Simulation summary

[r2SCAN meta-GGA] Ge5SiN8 (space group R-3m), -3.6% uniaxial strain along [1-100] (remark: doubtful: two programs disagree under PBEsol): energy difference ΔE with respect to the unstrained lattice = 20.27 meV per atom
[WC] LiH2OCl (space group Cmcm, #63), biaxially strained by +1.5% in the (100) plane: energy difference ΔE with respect to the unstrained lattice = 0.821 meV per atom, mean biaxial stress (tension positive) = 0.807 GPa
[GFN1-xTB (tight binding)] Si3GeSn2 (space group Imm2), -1% biaxial strain in the (001) plane: energy difference ΔE with respect to the unstrained lattice = 1.665 meV per atom, mean biaxial stress (tension positive) = -0.853 GPa
[Stillinger-Weber (force field)] Zn3SSeTe (space group P3m1, #156), biaxially strained by +3% in the (11-20) plane: energy difference ΔE with respect to the unstrained lattice = 17.95 meV per atom, mean biaxial stress (tension positive) = 3.811 GPa
[SevenNet-0 (machine-learned potential)] TaNbP2 (space group Imm2, #44), biaxially strained by +1.2% in the (010) plane: energy difference ΔE with respect to the unstrained lattice = 3.488 meV per atom, mean biaxial stress (tension positive) = 2.835 GPa
[SevenNet-l3i5+D3(BJ) (machine-learned potential)] In6AlAs4Sb3 (space group Imm2), -0.5% biaxial strain in the (001) plane: energy difference ΔE with respect to the unstrained lattice = 0.283 meV per atom, mean biaxial stress (tension positive) = -0.300 GPa
[DFT (PBE)] Ta5NbN6 (space group Cm, #8), uniaxial strain ε = -3% along [010]: energy difference ΔE with respect to the unstrained lattice = 19.80 meV per atom, uniaxial tensile stress (negative in compression) = -18.52 GPa
[DFT (PBEsol)] WTiO4 (space group P-42_1m, #113), (001) plane strained biaxially by +4.5%, remaining dimensions unchanged: energy difference ΔE with respect to the unstrained lattice = 67.76 meV per atom, mean biaxial stress (tension positive) = 20.23 GPa